crystal & symmetry & functional & theoretical widest band gap in the vicinity of the Fermi level [eV] & theoretical occupied-unoccupied gap [eV] \\
\hline
BeAs$_{2}$ & P2$_{1}$/c & HSE06 & 1.421 & 1.421 \\